First-principles data

LDA gives Cd₂Ir₃Zr₂ in R3̄m (under uniaxial strain of +2.4% in the [11̄00] direction) a density of states within about 0.2 eV of the Fermi energy of 0.512 states/eV per atom.

HSE06 predicts that Li₄Rh₂La in I4/mmm has a density of states within about 0.2 eV of the Fermi energy of 0.463 states/eV per atom.

WC predicts that BaSrZn₂SiSn in P3m1 has a density of states within about 0.2 eV of the Fermi energy of 0.234 states/eV per atom.

optB88-vdW gives HfTaSi in P4/nmm a density of states within about 0.2 eV of the Fermi energy of 0.415 states/eV per atom.

HSE06 gives TaW2Mo2C5 in P3m1 a density of states within about 0.2 eV of the Fermi energy of 0.213 states/eV per atom.

rVV10 gives CuCd₅ in P4/mmm a density of states within about 0.2 eV of the Fermi energy of 0.380 states/eV per atom.

SCAN predicts that TaWMoRh in P4mm has a density of states within about 0.2 eV of the Fermi energy of 0.852 states/eV per atom and an average Fermi velocity of 3.604 10⁵ m/s.

LDA (VWN) predicts that Al₂CuRh in P6₃mc has a density of states within about 0.2 eV of the Fermi energy of 0.385 states/eV per atom.

LDA (VWN) predicts that Mo₂MgSi₂ in P4/mbm has a density of states within about 0.2 eV of the Fermi energy of 0.234 states/eV per atom.

HSE12 predicts that Ag₃CaSr₂ in P4/mmm has a density of states within about 0.2 eV of the Fermi energy of 0.636 states/eV per atom.

LDA gives ZnPt₂ScBa in I4̄m2 a density of states within about 0.2 eV of the Fermi energy of 0.584 states/eV per atom.

LDA (VWN) predicts that Cu₂P in Fm3̄m has a density of states within about 0.2 eV of the Fermi energy of 0.387 states/eV per atom and an average Fermi velocity of 7.870 10⁵ m/s.